First-principles data

With HSE06@PBE, we obtain for α-TeO2 (P41212) (-3.6% uniaxial strain along [110], other dimensions held) a calculated band gap of 3.77 eV. Measurements on unstrained TeO2 (α, P41212) find an optical gap of 3.75 eV.